First-principles data

PdRuCo8 (space group P2/m)
functional: rev-vdW-DF2
near-Fermi-level density of states (DOS, window half-width ≈ 0.2 eV): 1.312 states/eV per atom
electron spin polarization in an energy window around EF: -39.46 %
maximum local spin moment: 1.693 Bohr magnetons

LaY (space group P3m1), +1.5% shear strain between [1-100] and [11-20]
functional: DFT-r2SCAN
⟨dNN⟩: 3.606 Å
shortest bond length from Y to its first coordination sphere: 3.559 Å
largest Y–ligand distance in the first coordination shell: 3.722 Å

GeSiO4 (space group C2)
functional: revPBE
calculated direct gap Eg,dir: 4.190 eV

Ba4PbHf5O15 (space group P4/mmm)
functional: DFT-r2SCAN
effective mass of electrons: 1.01 m₀

magnesium bromide, freestanding sheet
functional: PW91
remark: without LO-TO splitting
highest optical phonon frequency at Γ: 325 1/cm

cubic perovskite potassium nickel trifluoride, -0.8% biaxial strain in the (001) plane
functional: RPBE
remark: doubtful
calculated Eg: 0.00 eV
observed: unstrained KNiF3 (cubic perovskite, Pm-3m): band gap = 6.2 eV (approximate value)

HfGeSi (space group Fdd2), on the lattice of TiGeSi
functional: DFT-PBE
⟨dNN⟩: 2.580 Å
mean distance between the hafnium site and the 10 closest atoms: 2.748 Å

ZrWSi4 (space group F222)
functional: DFT-PBE
total density of states (TDOS) at EF: 0.283 states/eV per atom

RuNiSi4 (space group R-3m), at 4 GPa
functional: DFT-PBEsol
lattice parameter along the a axis: 3.831 Å
lattice parameter c: 19.33 Å
crystallographic density Dx: 5.517 g/cm³
⟨dNN⟩: 2.336 Å
shortest bond length from Ni to its first coordination sphere: 2.309 Å
largest Ni–ligand distance in the first coordination shell: 2.347 Å

Ga6NP5 (space group C222), +2.4% biaxial strain in the (001) plane, other dimensions held
functional: HSE06@PBE
calculated direct gap Eg,dir: 1.260 eV

CuAlSSe (space group R3m), -2.25% biaxial strain in the (11-20) plane, other dimensions held
functional: PET-MAD-S 1.6 (machine-learned potential)
lowest optical phonon frequency at Γ (imaginary shown as negative): 58.00 1/cm

GeTiO3, freestanding sheet
functional: DFT (LDA)
effective mass of electrons: 2.40 m₀

antifluorite magnesium germanide
functional: HSE06@PBE
calculated Eg: 0.53 eV
observed: band gap = 0.55 eV (polycrystal, thermal gap, extrapolated to 0 K)

double perovskite Ca2TiSiO6
functional: DFT-r2SCAN
remark: doubtful
direction-averaged hole mass mh (harmonic mean): 1.053 m₀

Cu7Zn (space group P2/m)
functional: DFT-PBEsol
calculated Eg: 0.00 eV

Y2TaNbO8 (space group Immm)
functional: MACE-MPA-0 (machine-learned potential)
bulk elastic modulus: 166 GPa